Computed values

compound & case & method & remark & result \\
\hline
an isolated pair of neutral Y and Nb atoms & lowest electronic state found, head-on collision, by centre-of-mass energy & scalar-relativistic r2SCAN & not checked against measurements & distance of closest approach at 1000 eV 0.652 angstrom; distance of closest approach at 3000 eV 0.4659 angstrom \\
isolated neutral Fe–Tc diatomic system & b = 0 trajectory on the lowest electronic state found, as a function of relative translational energy & scalar-relativistic MP2 & not checked against measurements; less sure, as one determinant describes the pair poorly; far from CCSD(T), as second order isn't enough & distance of closest approach at 1 eV 1.409 angstrom \\
isolated neutral Li–Cl diatomic system & b = 0 trajectory on the lowest electronic state found, as a function of relative translational energy & scalar-relativistic LDA & not checked against measurements & distance of closest approach at 1000 eV 0.2294 angstrom; distance of closest approach at 3000 eV 0.1199 angstrom \\
an isolated pair of neutral Be and P atoms & lowest electronic state found, head-on collision, by centre-of-mass energy & scalar-relativistic PBE0 & not checked against measurements & distance of closest approach at 1 eV 1.500 angstrom; distance of closest approach at 3 eV 1.401 angstrom; distance of closest approach at 10 eV 1.188 angstrom; distance of closest approach at 30 eV 0.919 angstrom; distance of closest approach at 100 eV 0.626 angstrom; distance of closest approach at 300 eV 0.4288 angstrom \\
isolated neutral Au–Tl diatomic system & b = 0 trajectory on the lowest electronic state found, as a function of relative translational energy & scalar-relativistic ωB97M-V & not checked against measurements; lacks spin-orbit coupling, which matters here & distance of closest approach at 1 eV 2.069 angstrom; distance of closest approach at 3 eV 1.982 angstrom; distance of closest approach at 10 eV 1.811 angstrom; distance of closest approach at 30 eV 1.596 angstrom; distance of closest approach at 100 eV 1.319 angstrom \\
isolated neutral Kr–In diatomic system & b = 0 trajectory on the lowest electronic state found, as a function of relative translational energy & scalar-relativistic MP2 & not checked against measurements & distance of closest approach at 1 eV 2.512 angstrom; distance of closest approach at 3 eV 2.184 angstrom; distance of closest approach at 10 eV 1.823 angstrom; distance of closest approach at 30 eV 1.507 angstrom; distance of closest approach at 100 eV 1.181 angstrom; distance of closest approach at 300 eV 0.924 angstrom \\
isolated neutral Sr–I diatomic system & b = 0 trajectory on the lowest electronic state found, as a function of relative translational energy & scalar-relativistic r2SCAN & not checked against measurements & distance of closest approach at 1 eV 2.199 angstrom; distance of closest approach at 3 eV 2.103 angstrom; distance of closest approach at 10 eV 1.897 angstrom; distance of closest approach at 30 eV 1.618 angstrom; distance of closest approach at 100 eV 1.263 angstrom; distance of closest approach at 300 eV 0.964 angstrom \\
isolated neutral Ne–Ga diatomic system & b = 0 trajectory on the lowest electronic state found, as a function of relative translational energy & scalar-relativistic PBE0 & not checked against measurements & distance of closest approach at 1000 eV 0.4237 angstrom; distance of closest approach at 3000 eV 0.2781 angstrom \\